Compound & Space group & Functional & Result \\
\hline
BeSn₂Br₆ & No. 15 & r2SCAN+rVV10 & main component Vzz of the EFG tensor at Be 0.12 ×10²¹ V/m²; EFG asymmetry (Be) 0.93; unsigned quadrupole coupling constant (QCC) of Be 0.153 MHz; maximum beryllium nuclear quadrupole resonance (NQR) frequency 0.087 MHz; main component Vzz of the EFG tensor at Sn -14.4 ×10²¹ V/m²; EFG asymmetry (Sn) 0.42 \\
CsAgCoCl₄ & No. 11 & r2SCAN+U+rVV10 & main component Vzz of the EFG tensor at Cs -1.60 ×10²¹ V/m²; EFG asymmetry (Cs) 0.44; unsigned quadrupole coupling constant (QCC) of Cs 0.133 MHz; maximum cesium nuclear quadrupole resonance (NQR) frequency 0.028 MHz; main component Vzz of the EFG tensor at Ag -2.61 ×10²¹ V/m²; EFG asymmetry (Ag) 0.67 \\
Cs₅OCl₂F & No. 36 & r2SCAN+rVV10 & main component Vzz of the EFG tensor at O -1.22 ×10²¹ V/m²; EFG asymmetry (O) 0.23; unsigned quadrupole coupling constant (QCC) of O 0.756 MHz; maximum oxygen nuclear quadrupole resonance (NQR) frequency 0.225 MHz; main component Vzz of the EFG tensor at F 0.76 ×10²¹ V/m²; EFG asymmetry (F) 0.05 \\
Ca5CrN5 & Pbcm & r²SCAN & main component Vzz of the EFG tensor at Cr -7.36 ×10²¹ V/m²; EFG asymmetry (Cr) 0.04; unsigned quadrupole coupling constant (QCC) of Cr 26.7 MHz; maximum chromium nuclear quadrupole resonance (NQR) frequency 13.3 MHz \\
RbPbCuS₂ & No. 13 & r2SCAN+rVV10 & main component Vzz of the EFG tensor at Rb 1.24 ×10²¹ V/m²; EFG asymmetry (Rb) 0.42; unsigned quadrupole coupling constant (QCC) of Rb 4.02 MHz; maximum rubidium nuclear quadrupole resonance (NQR) frequency 2.07 MHz; main component Vzz of the EFG tensor at Pb 31.1 ×10²¹ V/m²; EFG asymmetry (Pb) 0.02 \\
C₁₀H₇ClN₄ & No. 2 & r2SCAN+rVV10 & main component Vzz of the EFG tensor at Cl 33.7 ×10²¹ V/m²; EFG asymmetry (Cl) 0.14; unsigned quadrupole coupling constant (QCC) of Cl 66.5 MHz; maximum chlorine nuclear quadrupole resonance (NQR) frequency 33.3 MHz \\
RbLaTe₂O₈ & No. 15 & r²SCAN & main component Vzz of the EFG tensor at Rb 2.17 ×10²¹ V/m²; EFG asymmetry (Rb) 0.63; unsigned quadrupole coupling constant (QCC) of Rb 7.00 MHz; maximum rubidium nuclear quadrupole resonance (NQR) frequency 3.73 MHz; main component Vzz of the EFG tensor at La 5.81 ×10²¹ V/m²; EFG asymmetry (La) 0.77 \\
CaLaFeSnO₆ & No. 7 & r2SCAN+U & main component Vzz of the EFG tensor at Ca -2.32 ×10²¹ V/m²; EFG asymmetry (Ca) 0.10; unsigned quadrupole coupling constant (QCC) of Ca 2.29 MHz; maximum calcium nuclear quadrupole resonance (NQR) frequency 0.489 MHz; main component Vzz of the EFG tensor at La -12.3 ×10²¹ V/m²; EFG asymmetry (La) 0.31 \\